* gas-phase dissociative ionization e⁻ + AlH(NHMe) → Al(NHMe) + H⁺ + 2 e⁻: B2GP-PLYP-D3(BJ)//ωB97X-D3(BJ) (remark: not checked against measurements) Eth (thermochemical, 0 K) 15.34 eV
* Si in place of Al at the Σ = 7 (321) symmetric tilt grain boundary (tilt axis [1̄11]) in CsCl-type RuAl, 1 solute atom per 1.00 nm²: RPBE (remark: not checked against measurements) ΔW_sep per solute atom (Rice-Wang), solute at the most stable site of either fracture surface, negative for embrittlement 0.12 eV
* amorphous InGaZnO4, In atom (bonded to 5 O; 3.89 Å from the defect) at an O vacancy holding one H (charge +1; as H on metal; the missing O was bonded to 1 Ga and 3 Zn; nearest metals Zn at 1.8 Å, Zn at 1.9 Å, Zn at 2.6 Å, Ga at 3.0 Å and In at 3.4 Å): r²SCAN (remark: such values missed their lab check, which had only other elements; a learned potential made the glass) QCC C_Q for In-115 259 MHz, ηQ 0.28
* surface-bound CH₃CH₂CHCH₂ on PtSi (011) in the b < a < c axis setting, Si-terminated: r2SCAN+rVV10//rev-vdW-DF2 (remark: the same calculation in rev-vdW-DF2 missed its lab check on binding energies) harmonic-oscillator adsorption free energy at 10 Pa, 200 °C -0.77 eV, harmonic-oscillator adsorption free energy at 10 Pa, 300 °C -0.49 eV, harmonic-oscillator adsorption free energy at 10 Pa, 400 °C -0.20 eV